Calculated properties

We ran r2SCAN on r2SCAN+rVV10 geometries on the reaction Ta-N + H2S → Ta-SH + H-N of one molecule with one Ta-N bond in Ta3N5 in the amorphous state (one typical reaction site, bond length 2.09 Å, first shell of the attacked Ta: 5 N, of the leaving N: 4 Ta at 97°, 99° and 148° to the bond) (remark: barely checked against measurements; a learned potential made the glass; other bonds change too; probably about 0.2 eV too low, to judge by coupled cluster on molecules; the search is unsure in glasses with a metal; the attacked bond doesn't fully break) and found that its barrier height ΔE‡ relative to the infinitely separated molecule and glass is 2.34 eV and its activation energy E_a from the lowest-energy pre-reaction state at the bond is 0.31 eV.
When a Zn atom (bonded to 4 O; 3.09 Å from the defect) at an O vacancy holding one H (charge +1; as H on metal; the missing O was bonded to 4 Zn; nearest metals Zn at 1.9 Å, Zn at 2.0 Å, Zn at 2.1 Å, Zn at 3.1 Å and Zn at 3.1 Å) in amorphous In-Zn-O with In:Zn = 1:5 is calculated with LAK on r2SCAN geometries (remark: such values missed their lab check; a learned potential made the glass), the zinc-67 quadrupolar coupling C_Q is 32.0 MHz.